Simulation summary

Hf₂VWC₄ in C2/m by LDA (VWN) → N(E) within ~0.2 eV of EF 0.374 states/eV per atom
AgAuGa₂S₈ in P1̄ by MACE-MPA-0 (machine-learned potential) → B0 30 GPa
2H-ScCuO₂, uniaxial strain ∥ [0001]: +1.5% by M06-2X (remark: doubtful: the step to a band edge, which was taken from another method's bands, may not hold here) → calculated energy gap 7.03 eV; vs observed: unstrained ScCuO2 (phase not stated): optical gap = 3.3 eV
cinnabar CdTe in P3121, +1.2% shear strain between [11-20] and [0001] by PET-MAD-S 1.6+D3(BJ) (machine-learned potential) → E_strained − E_unstrained 0.194 meV per atom, shear stress 0.194 GPa
VMoFe₂As₄ in Pm by DFT-r2SCAN → total magnetic moment per atom 0.73 μ_B/atom
FrCrF₆ in R3̄m, NM calculation by DFT-PBEsol (remark: doubtful: the average over energy may be far from the value at the Fermi level itself, and can even change the other way) → N(E) within ~0.4 eV of EF 1.030 states/eV per atom
Ba3ZrTi2O9 in Pmm2 by DFT-r2SCAN → a-axis lattice constant 4.077 Å, lattice constant b 12.10 Å, lattice constant c 4.159 Å, calculated density 6.012 g cm⁻³, average nearest-neighbor distance 2.124 Å, d_min(O–first shell) 1.830 Å
Ti5MoRu4 in P4/mmm, +3% shear strain between [001] and [110] by DFT-HSE06 → calculated energy gap 0.00 eV